Calculated properties

cyclic surface species [C(CHCH2)CCCHCH] on the Al termination of NiAl(100) | rev-vdW-DF2 | q_Bader(ads): -3.54 e | adsorbate-induced work function change, one adsorbate per 1.0 nm²: -0.07 eV | highest harmonic wavenumber of the adsorbate: 3094 1/cm
Si2H6 adsorbed on Si-terminated Mo3Si(110) precovered with 17.7 F per nm², 1.35 nm² cell | rev-vdW-DF2 (remark: the surface itself rearranges; it may split as it lands) | q_Bader(ads): 0.04 e | ΔΦ_ads: -0.04 eV | highest harmonic wavenumber of the adsorbate: 2173 1/cm
NO/fluorinated β-Ga2O3(010) (F_t 2.9 nm⁻², F_br 8.7 nm⁻²), intact molecule, surface coverage 0.73 nm^-2 | r²SCAN+rVV10 (remark: the surface is metastable, as it has a lower form) | total Bader charge summed over the adsorbate atoms, net of nuclear charge: 0.10 e | adsorption-induced vacuum level shift: -0.38 eV | adsorbate spin magnetic moment from Hirshfeld partitioning (absolute value): 0.86 Bohr magnetons
SiH3 adsorbed on Si-terminated TaSi2(10-12) precovered with 11.8 Si per nm², 1.53 nm² cell | rev-vdW-DF2 | q_Bader(ads): 0.16 e | ΔΦ_ads: -0.23 eV | highest harmonic wavenumber of the adsorbate: 2163 1/cm